Relaxed structures from a DFT study of the reaction O-H* + Zr(NEt2)4 → O-Zr(NEt2)3* + HNEt2 (first ligand exchange) on hydroxylated monoclinic ZrO2(-111), with 4.5 bridging OH per nm²

They can include metastable forms, forms that only their symmetry keeps from distorting, and reference structures, such as a clean host or a free molecule. Many lattices were held, and may come from another functional. Learned potentials proposed many of the starting structures, and made any amorphous part.

A slab (16 C, 52 H, 4 N, 78 O and 37 Zr atoms), relaxed in r2SCAN+rVV10 with the first 45 atoms held:
187
Lattice="11.9703 0 0 -4.9808 11.1149 0 0 0 30" pbc="T T F"
H 0.136 2.003 6.001
H 6.455 5.707 6.001
H 0.808 9.414 6
H 7.439 2.711 6.131
H 1.79 6.416 6.131
H -3.862 10.115 6.135
O -0.314 2.757 6.399
O 6.005 6.461 6.4
O 0.357 10.167 6.4
O 7.946 3.331 6.665
O 2.297 7.037 6.664
O -3.355 10.739 6.665
O 10.665 0.424 7.316
O 5.014 4.129 7.315
O -0.636 7.834 7.316
O 4.149 0.677 7.63
O 8.146 0.699 7.563
Zr 9.684 2.355 7.648
O -1.501 4.382 7.631
O 2.496 4.404 7.561
Zr 4.033 6.059 7.648
O -3.155 8.109 7.562
O 4.819 8.087 7.63
Zr -1.617 9.764 7.648
Zr 3.741 2.632 8.046
Zr -1.91 6.337 8.046
Zr 4.411 10.042 8.046
Zr 6.226 0.108 8.101
Zr 0.575 3.813 8.1
Zr 6.894 7.518 8.101
O 1.751 2.014 8.175
O 8.07 5.719 8.178
O 2.42 9.424 8.178
Zr 0.501 0.4 8.405
Zr 6.821 4.106 8.405
Zr 1.17 7.811 8.405
O 5.89 2.14 8.743
O 0.24 5.845 8.743
O 6.559 9.55 8.743
O -0.659 2.231 9.026
O 5.661 5.936 9.027
O 0.01 9.641 9.027
O 8.57 3.07 9.241
O 2.919 6.775 9.241
O -2.731 10.48 9.241
O 3.792 3.008 9.992
O -1.842 6.714 9.983
O 4.471 10.423 9.993
O 6.682 0.204 10.319
O 1.033 3.892 10.322
O 7.351 7.61 10.311
O 0.253 0.317 10.547
O 6.554 4.013 10.543
O 0.904 7.719 10.548
Zr 6.214 9.447 10.837
Zr 5.557 2.035 10.85
Zr -0.082 5.728 10.851
O 4.243 0.465 11.014
O -1.404 4.166 11.021
O 4.915 7.879 11.024
Zr -0.288 2.335 11.178
Zr 6.028 6.041 11.166
Zr 0.407 9.741 11.164
Zr 8.615 3.549 11.26
Zr 2.96 7.275 11.279
Zr -2.662 10.979 11.275
O 9.736 1.727 11.414
O 4.086 5.432 11.423
Zr -2.869 7.546 11.547
O -1.563 9.136 11.451
Zr 8.419 0.152 11.601
Zr 2.772 3.863 11.595
O 1.774 1.865 11.913
O 8.087 5.573 11.87
O 2.464 9.292 11.86
O 7.301 1.996 12.12
O 1.644 5.696 12.108
O -4.005 9.403 12.105
O -1.124 6.577 12.447
O 4.53 2.89 12.452
O 5.261 10.338 12.461
O -0.244 2.8 13.214
O 6.089 6.529 13.19
O 0.458 10.248 13.152
O 8.985 3.67 13.403
O 3.321 7.353 13.406
O -2.345 11.06 13.478
O -3.202 7.443 13.64
O 8.111 0.057 13.694
O 2.423 3.769 13.698
Zr 7.824 5.481 14.02
Zr 1.515 1.776 14.063
Zr 2.154 9.226 14.096
O 0.875 7.575 14.203
Zr -3.576 9.446 14.185
Zr 7.777 2.095 14.332
O 6.577 3.892 14.275
Zr 2.078 5.805 14.321
Zr 4.573 3.279 14.397
Zr -1.095 7.01 14.39
Zr 5.272 10.67 14.417
O 0.316 0.146 14.514
O 5.837 1.529 14.824
O 9.837 1.528 14.815
Zr -1.359 3.564 14.8
O 4.162 5.235 14.817
Zr 4.952 7.246 14.774
O 6.507 8.861 14.815
O 0.14 5.228 14.872
Zr -0.482 10.96 14.854
O -1.683 8.993 15.006
O 3.282 1.795 15.139
O -2.354 5.504 15.128
O 4.025 9.169 15.124
O 1.089 9.93 15.631
O 0.376 2.636 15.787
O 6.695 6.27 15.767
O 8.654 3.171 16.042
O 2.935 6.864 16.036
H 0.883 3.293 16.279
H 7.208 6.914 16.271
H 8.196 3.933 16.42
H 2.482 7.628 16.415
H 7.949 0.059 16.736
H 3.389 0.889 16.779
O 3.93 0.101 16.971
H 4.322 4.163 17.234
H -3.594 8.961 17.186
H 5.076 2.543 17.333
H 1.004 10.061 17.328
H 0.392 7.729 17.43
H -1.904 8.633 17.422
H 2.604 2.379 17.592
H 8.885 6.52 17.624
C 8.222 0.153 17.791
H 8.778 1.084 17.923
C 4.519 3.305 17.893
C -2.859 8.654 17.962
H 3.899 10.431 18.038
H 6.487 9.66 18.163
H 0.138 0.19 18.312
H 6.397 1.078 18.434
C 3.213 2.733 18.439
C -3.205 7.244 18.438
H 2.58 8.642 18.37
N 1.067 10.13 18.369
C 0.633 7.72 18.5
C 6.958 0.155 18.638
H 5.164 3.657 18.704
H 1.063 6.745 18.739
H 7.736 7.177 18.804
C 1.603 8.838 18.834
H 2.63 3.553 18.88
C 6.824 10.418 18.879
N -2.772 9.648 19.009
H -0.299 7.828 19.065
Zr -1.076 10.798 19.097
H -2.543 6.941 19.255
N 3.368 1.672 19.44
H 5.966 10.685 19.503
H 7.199 0.154 19.706
C -3.995 9.911 19.745
H 1.753 8.897 19.916
H 7.649 9.013 20.298
H -3.767 10.665 20.51
C 2.865 2.083 20.75
H 1.805 2.381 20.666
H 3.598 4.138 20.788
H -1.589 8.533 21.113
N -0.509 10.297 21.063
H 5.64 0.894 21.206
H 2.889 1.216 21.419
C 3.645 3.229 21.393
H 4.697 2.962 21.517
H 2.228 10.069 21.696
C -0.949 9.11 21.787
C 5.331 0.059 21.85
H -0.096 8.455 22.039
H 3.232 3.466 22.379
C 1.596 10.533 22.459
H 4.759 0.531 22.669
H -2.581 10.065 22.845
H 7.173 0.176 22.976
C -1.733 9.41 23.063
H 1.34 9.762 23.19
H -2.119 8.484 23.5
H -1.116 9.899 23.822

A slab (16 C, 52 H, 4 N, 78 O and 37 Zr atoms), relaxed in r2SCAN+rVV10 with the first 45 atoms held:
187
Lattice="11.9703 0 0 -4.9808 11.1149 0 0 0 30" pbc="T T F"
H 0.136 2.003 6.001
H 6.455 5.707 6.001
H 0.808 9.414 6
H 7.439 2.71 6.131
H 1.79 6.416 6.131
H -3.862 10.115 6.135
O -0.314 2.757 6.399
O 6.005 6.461 6.4
O 0.357 10.167 6.4
O 7.946 3.331 6.665
O 2.297 7.037 6.664
O -3.355 10.739 6.665
O 10.665 0.424 7.316
O 5.014 4.129 7.315
O -0.636 7.834 7.316
O 4.15 0.677 7.63
O 8.146 0.699 7.563
Zr 9.684 2.355 7.648
O -1.501 4.382 7.631
O 2.496 4.404 7.561
Zr 4.033 6.059 7.648
O -3.154 8.109 7.562
O 4.819 8.087 7.63
Zr -1.617 9.764 7.648
Zr 3.741 2.632 8.046
Zr -1.91 6.337 8.046
Zr 4.411 10.042 8.046
Zr 6.226 0.108 8.101
Zr 0.575 3.813 8.1
Zr 6.894 7.518 8.101
O 1.75 2.014 8.175
O 8.07 5.719 8.178
O 2.42 9.424 8.178
Zr 0.501 0.4 8.405
Zr 6.821 4.106 8.405
Zr 1.17 7.811 8.405
O 5.89 2.14 8.743
O 0.24 5.845 8.743
O 6.559 9.55 8.743
O -0.659 2.231 9.026
O 5.661 5.936 9.027
O 0.01 9.641 9.027
O 8.57 3.07 9.241
O 2.919 6.775 9.241
O -2.731 10.48 9.24
O 3.799 3.015 9.987
O -1.852 6.724 9.987
O 4.468 10.425 9.99
O 6.685 0.196 10.321
O 1.031 3.898 10.315
O 7.355 7.606 10.318
O 0.243 0.316 10.547
O 6.561 4.02 10.547
O 0.911 7.729 10.548
Zr 5.561 2.031 10.846
Zr -0.092 5.736 10.843
Zr 6.233 9.443 10.844
O 4.247 0.463 11.015
O -1.407 4.166 11.009
O 4.916 7.875 11.008
Zr -0.287 2.34 11.171
Zr 6.036 6.046 11.17
Zr 0.39 9.751 11.183
Zr 8.616 3.555 11.265
Zr 2.967 7.27 11.266
Zr -2.68 10.97 11.266
O 9.741 1.725 11.426
O 4.093 5.435 11.429
O -1.554 9.138 11.435
Zr 8.423 0.155 11.59
Zr 2.772 3.865 11.579
Zr -2.876 7.568 11.586
O 1.774 1.878 11.887
O 8.091 5.58 11.888
O 2.442 9.289 11.896
O 7.301 1.994 12.117
O 1.653 5.697 12.096
O -3.995 9.408 12.111
O 4.535 2.886 12.437
O -1.13 6.57 12.439
O 5.211 10.288 12.444
O -0.226 2.839 13.202
O 6.1 6.558 13.201
O 0.451 10.266 13.219
O 8.995 3.66 13.401
O 3.353 7.372 13.398
O -2.299 11.084 13.407
O 8.109 0.049 13.696
O 2.45 3.76 13.687
O -3.204 7.463 13.694
Zr 1.529 1.786 14.03
Zr 7.85 5.489 14.029
Zr 2.2 9.189 14.056
O 0.267 0.185 14.249
O 0.918 7.58 14.165
Zr 7.762 2.086 14.333
O 6.586 3.896 14.251
Zr 2.097 5.792 14.308
Zr -3.53 9.504 14.325
Zr 4.595 3.277 14.375
Zr -1.057 6.978 14.379
Zr 5.271 10.678 14.382
O 5.83 1.522 14.837
O 9.835 1.52 14.828
Zr -1.351 3.547 14.788
O 4.186 5.24 14.821
Zr 4.974 7.246 14.779
O -1.472 8.938 14.807
Zr -0.667 10.968 14.8
O 0.181 5.197 14.855
O 6.52 8.909 14.873
O 3.321 1.778 15.13
O -2.328 5.472 15.127
O 4.011 9.168 15.133
O 1.071 9.964 15.73
O 0.389 2.559 15.775
O 6.716 6.271 15.778
O 8.634 3.165 16.035
O 2.88 6.845 16.002
O -2.681 10.548 16.046
H 0.908 3.161 16.321
H 7.225 6.917 16.282
H 1.836 0.186 16.435
H 8.183 3.931 16.413
H 2.34 7.452 16.526
H 1.392 10.108 16.643
H -0.29 6.683 17
H -0.035 8.429 17.02
H 7.515 0.927 17.056
H 5.266 1.209 17.174
H 3.638 10.686 17.207
H 0.943 4.962 17.297
H 6.262 9.065 17.398
H -2.372 7.909 17.573
C -0.237 7.569 17.664
H 3.902 8.618 17.736
H -0.696 10.921 17.705
C 8.008 0.27 17.792
H 2.563 5.232 17.944
H 4.773 7.11 17.931
C 4.831 0.697 18.039
H 9.648 1.64 18.029
C 1.532 4.998 18.22
C -1.596 7.762 18.333
C 4.608 8.093 18.413
C 5.914 8.885 18.422
H 4.096 1.375 18.485
N 2.018 10.605 18.515
N 0.872 7.404 18.597
C 8.92 1.126 18.664
H 1.496 4.011 18.696
H 6.703 8.341 18.949
H 5.782 9.852 18.916
H -1.879 6.906 18.952
H -1.584 8.655 18.966
C 5.907 0.32 19.053
H 8.363 1.895 19.206
C 0.968 6.058 19.163
H 9.451 0.509 19.395
H 6.315 1.238 19.504
H -0.021 5.733 19.526
Zr 2.109 8.771 19.541
N 3.975 7.917 19.71
H 0.447 10.89 19.881
H 1.608 6.098 20.057
H 4.947 6.107 20.106
C 4.726 7.067 20.609
H 5.706 7.515 20.839
H 7.707 0.151 21.126
H -0.032 7.304 21.213
H -1.424 9.392 21.299
N 1.288 8.898 21.443
H 3.811 9.958 21.632
H 3.036 6.31 21.745
C 3.999 6.799 21.915
C 0.186 8.09 21.942
C 2.995 10.613 21.962
C -1.102 8.869 22.205
C 1.797 9.813 22.45
H 3.804 7.728 22.457
H -1.905 8.189 22.507
H 4.601 6.15 22.555
H 8.365 0.137 22.758
H 1.018 10.521 22.776
H 0.492 7.579 22.873
H -0.982 9.609 22.999
H 2.081 9.243 23.353

A slab (12 C, 41 H, 3 N, 78 O and 37 Zr atoms), relaxed in r2SCAN+rVV10 with the first 45 atoms held:
171
Lattice="11.9703 0 0 -4.9808 11.1149 0 0 0 30" pbc="T T F"
H 0.136 2.003 6.001
H 6.455 5.707 6.001
H 0.808 9.414 6
H 7.439 2.711 6.131
H 1.79 6.416 6.131
H -3.862 10.115 6.135
O -0.314 2.757 6.399
O 6.005 6.461 6.4
O 0.357 10.167 6.4
O 7.946 3.331 6.665
O 2.297 7.037 6.664
O -3.355 10.739 6.665
O 10.665 0.424 7.316
O 5.014 4.129 7.315
O -0.636 7.834 7.316
O 4.149 0.677 7.63
O 8.146 0.699 7.563
Zr 9.684 2.355 7.648
O -1.501 4.382 7.631
O 2.496 4.404 7.561
Zr 4.033 6.059 7.648
O -3.155 8.109 7.562
O 4.819 8.087 7.63
Zr -1.617 9.764 7.648
Zr 3.741 2.632 8.046
Zr -1.91 6.337 8.046
Zr 4.411 10.042 8.046
Zr 6.226 0.108 8.101
Zr 0.575 3.813 8.1
Zr 6.894 7.518 8.101
O 1.751 2.014 8.175
O 8.07 5.719 8.178
O 2.42 9.424 8.178
Zr 0.501 0.4 8.405
Zr 6.821 4.106 8.405
Zr 1.17 7.811 8.405
O 5.89 2.14 8.743
O 0.24 5.845 8.743
O 6.559 9.55 8.743
O -0.659 2.231 9.026
O 5.661 5.936 9.027
O 0.01 9.641 9.027
O 8.57 3.07 9.241
O 2.919 6.775 9.241
O -2.731 10.48 9.241
O 3.787 2.991 9.991
O -1.848 6.722 10.002
O 4.463 10.418 9.978
O 6.67 0.196 10.308
O 1.032 3.895 10.339
O 7.361 7.592 10.318
O 0.249 0.313 10.543
O 6.567 4.024 10.544
O 0.913 7.727 10.548
Zr 5.556 2.029 10.837
Zr 6.239 9.434 10.84
Zr -0.11 5.755 10.892
O -1.403 4.171 11.03
O 4.922 7.879 11.04
O 4.247 0.459 11.078
Zr -0.283 2.332 11.162
Zr 6.048 6.045 11.164
Zr 2.972 7.257 11.249
Zr 0.399 9.746 11.176
Zr 8.618 3.56 11.255
Zr -2.68 10.937 11.285
O 9.731 1.741 11.387
O 4.078 5.429 11.39
O -1.546 9.137 11.437
Zr 8.426 0.169 11.562
Zr 2.769 3.864 11.588
Zr -2.838 7.555 11.619
O 1.783 1.833 11.912
O 8.117 5.587 11.899
O 2.456 9.289 11.865
O 7.292 1.995 12.1
O 1.656 5.709 12.128
O -3.998 9.384 12.088
O 4.554 2.915 12.428
O 5.224 10.382 12.397
O -1.082 6.608 12.511
O -0.246 2.771 13.197
O 6.07 6.429 13.181
O 0.449 10.191 13.223
O 8.968 3.629 13.386
O 3.322 7.37 13.391
O -2.369 10.994 13.542
O 8.093 0.044 13.668
O 2.419 3.74 13.681
O -3.137 7.475 13.744
Zr 1.496 1.743 14.033
Zr 7.819 5.479 14.021
Zr 2.197 9.175 14.008
Zr 7.79 2.086 14.303
O 6.591 3.885 14.341
Zr 2.105 5.783 14.312
Zr 4.589 3.275 14.358
O 0.923 7.587 14.352
O 6.325 8.826 14.448
Zr -3.661 9.416 14.368
Zr 5.219 10.652 14.352
O 0.254 0.137 14.485
Zr -1.053 6.962 14.58
O 5.842 1.498 14.803
O 9.823 1.519 14.787
Zr -1.363 3.515 14.782
O 0.187 5.18 14.837
O 4.167 5.203 14.774
Zr 4.951 7.248 14.766
Zr -0.565 11.054 14.829
O 3.317 1.764 15.067
O -2.341 5.4 15.059
O -1.478 9.078 15.13
O 3.953 9.197 15.163
O 6.75 6.409 15.748
O 1.184 9.997 15.744
O 0.406 2.578 15.753
O 8.622 3.098 16.048
O 3.073 6.838 16.027
H 7.251 7.163 16.113
H 0.924 3.224 16.245
H 1.75 10.535 16.306
H 8.141 3.85 16.418
H 2.659 7.624 16.403
O -3.773 8.974 16.38
H 1.907 0.694 16.854
H -0.548 4.514 16.958
H 0.716 8.114 17.019
H 6.379 1.174 17.103
N -1.083 7.074 17.1
N -1.144 11.04 17.219
H 3.345 2.743 17.318
H 0.917 6.392 17.255
Zr -2.08 9.011 17.273
H 9.207 5.874 17.37
C 0.305 7.251 17.565
C 2.646 0.707 17.661
C -1.058 4.685 17.909
C -1.793 6.019 17.855
C 5.931 1.124 18.097
C 2.857 2.153 18.096
H 10.226 3.859 18.109
H 0.504 10.152 18.179
C -0.059 11.096 18.222
H 5.472 2.097 18.274
H 1.878 2.595 18.308
H 7.675 7.637 18.399
H 2.167 0.189 18.513
H -0.274 4.67 18.672
H 6.731 0.992 18.833
H 6.672 9.883 18.756
H -1.998 6.358 18.88
H 3.445 2.223 19.014
C 0.505 7.463 19.066
H 4.484 0.028 19.229
N -2.8 8.833 19.243
H 1.563 7.659 19.265
C 7.862 8.179 19.333
H -0.073 8.307 19.454
H 0.215 6.585 19.646
H 5.747 8.604 19.568
C 6.701 9.143 19.561
H 7.866 7.406 20.118
H -1.353 9.813 20.363
C -2.338 9.359 20.516
H 6.791 9.672 20.514
H -2.985 10.183 20.867
H -1.619 7.47 21.31
C -2.21 8.33 21.639
H -3.184 7.962 21.973
H -1.715 8.777 22.505

A slab (12 C, 41 H, 3 N, 78 O and 37 Zr atoms), relaxed in r2SCAN+rVV10 with the first 45 atoms held:
171
Lattice="11.9703 0 0 -4.9808 11.1149 0 0 0 30" pbc="T T F"
H 0.136 2.003 6.001
H 6.455 5.707 6.001
H 0.808 9.414 6
H 7.439 2.711 6.131
H 1.79 6.416 6.131
H -3.862 10.115 6.135
O -0.314 2.757 6.399
O 6.005 6.461 6.4
O 0.357 10.167 6.4
O 7.946 3.331 6.665
O 2.297 7.037 6.664
O -3.355 10.739 6.665
O 10.665 0.424 7.316
O 5.014 4.129 7.315
O -0.636 7.834 7.316
O 4.149 0.677 7.63
O 8.146 0.699 7.563
Zr 9.684 2.355 7.648
O -1.501 4.382 7.631
O 2.496 4.404 7.561
Zr 4.033 6.059 7.648
O -3.155 8.109 7.562
O 4.819 8.087 7.63
Zr -1.617 9.764 7.648
Zr 3.741 2.632 8.046
Zr -1.91 6.337 8.046
Zr 4.411 10.042 8.046
Zr 6.226 0.108 8.101
Zr 0.575 3.813 8.1
Zr 6.894 7.518 8.101
O 1.751 2.014 8.175
O 8.07 5.719 8.178
O 2.42 9.424 8.178
Zr 0.501 0.4 8.405
Zr 6.821 4.106 8.405
Zr 1.17 7.811 8.405
O 5.89 2.14 8.743
O 0.24 5.845 8.743
O 6.559 9.55 8.743
O -0.659 2.231 9.026
O 5.661 5.936 9.027
O 0.01 9.641 9.027
O 8.57 3.07 9.241
O 2.919 6.775 9.241
O -2.731 10.48 9.241
O 3.787 2.99 9.992
O -1.848 6.721 10.002
O 4.461 10.417 9.978
O 6.67 0.195 10.308
O 1.032 3.894 10.341
O 7.36 7.592 10.317
O 0.248 0.313 10.543
O 6.567 4.023 10.545
O 0.913 7.726 10.548
Zr 5.555 2.029 10.837
Zr 6.238 9.434 10.84
Zr -0.11 5.755 10.893
O -1.402 4.171 11.033
O 4.922 7.879 11.042
O 4.247 0.459 11.078
Zr -0.283 2.332 11.164
Zr 6.048 6.044 11.163
Zr 2.972 7.257 11.249
Zr 0.398 9.746 11.174
Zr 8.618 3.559 11.256
Zr -2.681 10.936 11.286
O 9.73 1.741 11.386
O 4.076 5.429 11.388
O -1.546 9.137 11.435
Zr 8.426 0.17 11.562
Zr 2.77 3.863 11.59
Zr -2.839 7.554 11.618
O 1.784 1.831 11.914
O 8.118 5.587 11.897
O 2.453 9.29 11.868
O 7.291 1.994 12.102
O 1.656 5.709 12.13
O -3.999 9.383 12.088
O 4.557 2.915 12.429
O 5.223 10.385 12.395
O -1.082 6.611 12.511
O -0.246 2.765 13.2
O 6.07 6.425 13.179
O 0.442 10.19 13.225
O 8.97 3.629 13.387
O 3.32 7.371 13.391
O -2.373 10.987 13.539
O 8.091 0.043 13.668
O 2.418 3.738 13.683
O -3.138 7.474 13.742
Zr 1.496 1.741 14.034
Zr 7.82 5.477 14.019
Zr 2.197 9.176 14.01
Zr 7.79 2.085 14.308
O 6.593 3.882 14.341
Zr 2.104 5.783 14.311
Zr 4.595 3.272 14.36
O 0.922 7.593 14.356
O 6.32 8.823 14.434
Zr -3.667 9.415 14.367
Zr 5.218 10.652 14.351
O 0.253 0.134 14.485
Zr -1.057 6.966 14.58
O 5.849 1.494 14.825
O 9.821 1.518 14.787
Zr -1.363 3.517 14.785
O 0.183 5.185 14.828
O 4.167 5.2 14.767
Zr 4.951 7.246 14.764
Zr -0.572 11.038 14.828
O 3.329 1.752 15.05
O -2.341 5.403 15.06
O -1.494 9.076 15.141
O 3.952 9.197 15.163
O 6.751 6.409 15.738
O 1.185 10.015 15.749
O 0.404 2.573 15.75
O 8.628 3.102 16.049
O 3.083 6.836 16.025
H 7.248 7.164 16.109
H 0.919 3.181 16.291
H 1.745 10.606 16.262
H 8.151 3.855 16.421
H 2.677 7.623 16.405
O -3.805 8.967 16.381
H -0.525 4.522 16.929
H 0.75 8.062 16.948
H 1.844 0.729 16.982
N -1.073 7.08 17.114
H 6.04 1.495 17.208
H 0.905 6.333 17.176
H 3.082 1.912 17.293
Zr -2.128 8.994 17.293
N -1.232 11.014 17.295
H 9.228 5.865 17.372
C 0.339 7.213 17.511
C 2.72 0.928 17.612
C -1.032 4.674 17.884
C -1.77 6.005 17.855
H 0.576 10.249 18.02
H -1.716 3.843 18.074
C 5.669 1.273 18.213
C -0.101 11.082 18.242
H 7.201 6.828 18.348
H 5.052 2.118 18.531
H -0.244 4.646 18.644
H 7.036 9.279 18.602
H 6.523 1.215 18.894
H -1.984 6.322 18.884
C 0.624 7.42 18.996
C 2.245 1.035 19.057
H 1.467 1.805 19.102
H 1.706 7.474 19.153
N -2.976 8.829 19.216
C 7.008 7.272 19.328
H -0.456 10.923 19.271
H 1.817 0.098 19.413
H 0.195 8.35 19.377
C 7.539 8.702 19.387
H 5.924 7.26 19.486
H 0.239 6.605 19.612
H 3.042 1.339 19.741
H 7.471 6.63 20.081
H -1.246 9.245 20.311
H 7.248 9.16 20.346
C -2.296 8.986 20.493
H -1.931 6.89 20.961
H -2.716 9.854 21.034
C -2.339 7.785 21.437
H -3.361 7.565 21.753
H -1.751 7.993 22.336

A slab (12 C, 41 H, 3 N, 78 O and 37 Zr atoms), relaxed in r2SCAN+rVV10 with the first 45 atoms held:
171
Lattice="11.9703 0 0 -4.9808 11.1149 0 0 0 30" pbc="T T F"
H 0.136 2.003 6.001
H 6.455 5.707 6.001
H 0.808 9.414 6
H 7.439 2.711 6.131
H 1.79 6.416 6.131
H -3.862 10.115 6.135
O -0.314 2.757 6.399
O 6.005 6.461 6.4
O 0.357 10.167 6.4
O 7.946 3.331 6.665
O 2.297 7.037 6.664
O -3.355 10.739 6.665
O 10.665 0.424 7.316
O 5.014 4.129 7.315
O -0.636 7.834 7.316
O 4.149 0.677 7.63
O 8.146 0.699 7.563
Zr 9.684 2.355 7.648
O -1.501 4.382 7.631
O 2.496 4.404 7.561
Zr 4.033 6.059 7.648
O -3.155 8.109 7.562
O 4.819 8.087 7.63
Zr -1.617 9.764 7.648
Zr 3.741 2.632 8.046
Zr -1.91 6.337 8.046
Zr 4.411 10.042 8.046
Zr 6.226 0.108 8.101
Zr 0.575 3.813 8.1
Zr 6.894 7.518 8.101
O 1.751 2.014 8.175
O 8.07 5.719 8.178
O 2.42 9.424 8.178
Zr 0.501 0.4 8.405
Zr 6.821 4.106 8.405
Zr 1.17 7.811 8.405
O 5.89 2.14 8.743
O 0.24 5.845 8.743
O 6.559 9.55 8.743
O -0.659 2.231 9.026
O 5.661 5.936 9.027
O 0.01 9.641 9.027
O 8.57 3.07 9.241
O 2.919 6.775 9.241
O -2.731 10.48 9.241
O 3.792 3.009 9.977
O -1.864 6.691 9.994
O 4.473 10.424 10.003
O 6.689 0.181 10.316
O 1.017 3.903 10.307
O 7.356 7.596 10.343
O 0.243 0.315 10.548
O 6.57 4.02 10.544
O 0.916 7.727 10.544
Zr 5.566 2.023 10.84
Zr -0.094 5.733 10.838
Zr 6.215 9.459 10.891
O 4.251 0.468 11.038
O 4.923 7.876 11.033
O -1.406 4.164 11.081
Zr -0.278 2.337 11.173
Zr 6.043 6.037 11.169
Zr 0.396 9.746 11.159
Zr -2.679 10.962 11.246
Zr 8.615 3.524 11.29
Zr 2.974 7.267 11.254
O 9.75 1.725 11.434
O 4.084 5.448 11.387
O -1.576 9.131 11.385
Zr 8.457 0.143 11.616
Zr 2.775 3.878 11.56
Zr -2.878 7.563 11.595
O 1.783 1.882 11.859
O 8.105 5.531 11.93
O 2.468 9.292 11.894
O 7.299 1.975 12.087
O 1.643 5.702 12.099
O -3.994 9.409 12.133
O 4.554 2.975 12.393
O -1.092 6.621 12.434
O 5.241 10.314 12.51
O -0.233 2.774 13.223
O 6.082 6.479 13.203
O 0.418 10.126 13.173
O 3.313 7.339 13.382
O -2.327 11.076 13.383
O 8.928 3.571 13.555
O 8.161 0.068 13.736
O 2.439 3.749 13.662
O -3.233 7.439 13.694
Zr 1.532 1.768 13.996
Zr 2.165 9.183 14.017
Zr 7.813 5.447 14.057
O 0.259 0.183 14.34
Zr 4.549 3.243 14.349
Zr 2.148 5.794 14.304
Zr -3.542 9.49 14.309
O 5.654 1.418 14.432
Zr 7.635 2.001 14.38
Zr -1.057 6.971 14.367
O 0.945 7.587 14.364
O 6.575 3.844 14.511
Zr 5.266 10.673 14.568
Zr -1.238 3.619 14.835
O 0.197 5.195 14.807
O 4.177 5.224 14.762
Zr 4.961 7.233 14.785
O -1.484 8.906 14.762
Zr -0.699 10.954 14.757
O 6.507 8.897 14.862
O 3.98 9.115 15.047
O -2.323 5.451 15.074
O 9.826 1.644 15.152
O 3.285 1.789 15.156
O 0.539 2.618 15.73
O 1.09 10.13 15.728
O 6.706 6.313 15.78
O 3.021 6.8 16.044
O -2.554 10.552 16.018
H 1.587 10.886 16.1
H 1.101 3.208 16.241
H 7.199 7.001 16.243
H 2.031 0.234 16.39
O 7.516 1.537 16.381
H 2.564 7.549 16.445
H -0.017 0.812 16.835
H 8.156 4.276 17.148
H 0.421 5.2 17.143
H 7.326 10.228 17.083
N 5.28 10.734 17.147
H 5.268 8.626 17.18
H 2.823 9.48 17.23
Zr 9.192 1.528 17.312
N 10.125 3.547 17.329
H 9.357 5.527 17.258
C 6.693 11.052 17.438
C 9.079 4.555 17.677
C 4.916 9.47 17.803
H 0.01 2.856 18.008
C 3.442 9.308 18.113
C -0.684 3.67 18.234
C 0.064 4.999 18.156
H 6.49 0.611 18.447
H -0.575 5.837 18.449
H 6.165 3.061 18.547
H 3.249 8.293 18.476
H 5.468 9.371 18.747
H 0.924 4.989 18.832
C 0.07 0.215 18.898
H 1.103 0.575 18.947
H 3.133 10.012 18.886
N 8.289 1.389 19.202
C 8.755 4.748 19.154
H 7.892 5.418 19.228
C 6.844 1.162 19.324
H -0.999 3.519 19.278
H 11.407 0.984 19.352
C 6.033 2.449 19.443
H 6.997 10.441 19.527
H 4.967 2.222 19.551
H 8.491 3.812 19.641
H 9.578 5.214 19.701
H 6.635 0.517 20.191
H 6.334 3.043 20.311
H 9.891 2.015 20.401
C 8.92 1.513 20.51
H 4.805 10.642 20.65
C 9.139 0.185 21.236
H 8.329 2.179 21.161
H 3.215 10.776 21.408
H 9.609 0.353 22.21
